First-principles data

LiHTe (Ama2) by HSE06 hybrid DFT => calculated min. direct gap 3.024 eV, direction-averaged hole mass m_h (harmonic mean) 0.609 m_0
M'-YTaO4 (P2/c, no. 13), +4.5% [010]/[100] shear strain by GGA-PBEsol (remark: without LO-TO splitting) => highest phonon wavenumber at q = 0 (without LO–TO splitting) 804 1/cm [observed: unstrained YTaO4 (M' (modified monoclinic), P2/c): highest zone-centre phonon 818 cm⁻¹ (powder, Raman-active modes only, Raman spectroscopy)]
rhombohedral SnZn4Se4Te (R3m, no. 160) by r2SCAN+rVV10 => formation energy -0.48 eV/atom
YRbO2 (R-3m) by WC => calculated min. direct gap 1.046 eV